Al3Sc (#221), W dissolved, Δμ_i ≤ 0 and vacancy E_f ≥ 0 as the only bounds on the rich limits, no limits from other compounds by optB86b-vdW on r2SCAN geometries (remark: the same calculation in r2SCAN missed its lab check) -> Al-rich equilibrium activation enthalpy of diffusion via V_Al, with its most stable site as the zero of energy 4.35 eV, activation energy for Al-vacancy-mediated diffusion at equilibrium under Sc-rich conditions, referenced to the most stable site 2.83 eV